G0W0@ωB97X-D3(BJ)//ωB97X-D3(BJ) gives gaseous ZnCl(hfac) (name: chloro(hexafluoroacetylacetonato)zinc) (remark: not checked against measurements) an IE of occupied level 14, numbered from the top with degenerate levels merged of 17.1 eV, an IE of occupied level 15, numbered from the top with degenerate levels merged of 17.2 eV, an IE of occupied level 16, numbered from the top with degenerate levels merged of 17.4 eV, an IE of occupied level 17, numbered from the top with degenerate levels merged of 17.4 eV, an IE of occupied level 18, numbered from the top with degenerate levels merged of 17.6 eV and an IE of occupied level 19, numbered from the top with degenerate levels merged of 18.2 eV.